Within r²SCAN+rVV10, Ge(110), with one H on each top Ge atom, after adsorbing 2.9 HCl per nm² (1.36 nm² cell) (remark: a rebuilt layer, which a real surface needn't reach; this method missed its lab check on level shifts) is found to have a vacuum level shift relative to the unmodified surface, referenced to the electrostatic potential deep in the slab of 0.74 eV. Within HSE06//r²SCAN+rVV10, a rearranged form of bare monoclinic ZrO2(001), after adsorbing 16.8 HF per nm² (1.07 nm² cell) (remark: a rebuilt layer, which a real surface needn't reach) is found to have a vacuum level shift relative to the unmodified surface, referenced to the electrostatic potential deep in the slab of -0.07 eV. initially bare GaAs(110), after adsorbing 17.7 Br per nm² (1.35 nm² cell) was studied in rev-vdW-DF2//r²SCAN+rVV10 (remark: a lower structure may exist; a rebuilt layer, which a real surface needn't reach; r2SCAN+rVV10 missed its lab check on level shifts), where its vacuum level shift relative to the unmodified surface, referenced to the electrostatic potential deep in the slab equals 0.60 eV. GaN(10-10), with one OH on each top Ga and one H on each top N, after replacing 6.1 OH per nm² by F (0.99 nm² cell) was studied in HSE06//r²SCAN+rVV10, where its vacuum level shift relative to the unmodified surface, referenced to the electrostatic potential deep in the slab equals 1.56 eV. Within rev-vdW-DF2//r²SCAN+rVV10, (111)-oriented bixbyite Y2O3 hydroxylated to 3.1 bridging OH per nm² and then covered with 2.1 adsorbed HCl per nm² (simulation cell with a 1.94 nm² cross-section parallel to the surface) (remark: a rebuilt layer, which a real surface needn't reach) is found to have a vacuum level shift relative to the unmodified surface, referenced to the electrostatic potential deep in the slab of 0.24 eV. SrO-terminated tetragonal SrTiO3(001), initially clean, with 9.9 HBr nm⁻² adsorbed (simulation cell with a 1.21 nm² cross-section parallel to the surface) was studied in r²SCAN+rVV10 (remark: a lower structure may exist; a rebuilt layer, which a real surface needn't reach), where its vacuum level shift relative to the unmodified surface, referenced to the electrostatic potential deep in the slab equals 4.48 eV. the fluorinated rutile GeO2(110) surface with 5.6 terminal and 5.6 bridging F atoms per nm², in which 0.9 O atoms per nm² are then each replaced by 2 F (simulation cell with a 1.07 nm² cross-section parallel to the surface) was studied in rev-vdW-DF2//r²SCAN+rVV10 (remark: a rebuilt layer, which a real surface needn't reach; sensitive to the slab's thickness), where its vacuum level shift relative to the unmodified surface, referenced to the electrostatic potential deep in the slab equals -0.24 eV. Within r²SCAN+rVV10, Si0.5Ge0.5(100)-(2×1), with one H on each dimer atom, after adsorbing 3.3 HCl per nm² (1.23 nm² cell) (remark: a rebuilt layer, which a real surface needn't reach; one random arrangement of the alloy; this method missed its lab check on level shifts) is found to have a vacuum level shift relative to the unmodified surface, referenced to the electrostatic potential deep in the slab of 0.44 eV. Within r²SCAN+rVV10, the InP(110) surface carrying 0.7 adsorbed oxygen atoms per nm², with no adsorbates beforehand (simulation cell with a 1.47 nm² cross-section parallel to the surface) (remark: this coverage is unstable against its neighbours, or a lower structure was missed; this method missed its lab check on level shifts) is found to have a vacuum level shift relative to the unmodified surface, referenced to the electrostatic potential deep in the slab of 0.25 eV. the F-modified AlN(0001) surface (3 F per 4 top Al) after exchanging 6.0 N per nm² for 3 F each (simulation cell with a 1.00 nm² cross-section parallel to the surface) was studied in r²SCAN+rVV10 (remark: a rebuilt layer, which a real surface needn't reach; the polar slab has an unscreened field), where its vacuum level shift relative to the unmodified surface, referenced to the electrostatic potential deep in the slab equals 0.02 eV. Within r²SCAN+rVV10, initially bare Si(100), with buckled dimers (p(2×2)), after adsorbing 13.5 F per nm² (1.18 nm² cell) (remark: a rebuilt layer, which a real surface needn't reach; this method missed its lab check on level shifts) is found to have a vacuum level shift relative to the unmodified surface, referenced to the electrostatic potential deep in the slab of 1.07 eV. rearranged clean β-Si3N4(0001) + 12.0 H(ads) per nm² (simulation cell with a 1.50 nm² cross-section parallel to the surface) was studied in rev-vdW-DF2//r²SCAN+rVV10 (remark: a rebuilt layer, which a real surface needn't reach), where its vacuum level shift relative to the unmodified surface, referenced to the electrostatic potential deep in the slab equals -1.41 eV. 4H-SiC(11-20) with 11.2 Cl per nm² adsorbed onto the initially bare surface (simulation cell with a 1.07 nm² cross-section parallel to the surface) was studied in r²SCAN+rVV10 (remark: a rebuilt layer, which a real surface needn't reach; this method missed its lab check on level shifts), where its vacuum level shift relative to the unmodified surface, referenced to the electrostatic potential deep in the slab equals 0.04 eV. bare hexagonal La2O3(0001) after exchange of 1.7 O/nm², each for 2 Br (simulation cell with a 1.20 nm² cross-section parallel to the surface) was studied in HSE06//r²SCAN+rVV10, where its vacuum level shift relative to the unmodified surface, referenced to the electrostatic potential deep in the slab equals 1.40 eV. Within rev-vdW-DF2//r²SCAN+rVV10, initially bare Cu2O(111), after replacing 0.8 O per nm² by 2 Cl each (1.24 nm² cell) (remark: a rebuilt layer, which a real surface needn't reach; its electronic state is in doubt) is found to have a vacuum level shift relative to the unmodified surface, referenced to the electrostatic potential deep in the slab of 0.28 eV. Within rev-vdW-DF2//r²SCAN+rVV10, α-quartz SiO2(10-10) with 7.6 vicinal silanols per nm², after replacing 2.3 OH per nm² by F (simulation cell with a 1.31 nm² cross-section parallel to the surface) is found to have a vacuum level shift relative to the unmodified surface, referenced to the electrostatic potential deep in the slab of -0.06 eV.